First-principles data

* CHfSiZr (space group P4/mmm, #123): optB86b-vdW (remark: doubtful: it includes the strain energy of another functional's geometry) energy of formation -0.5 eV/atom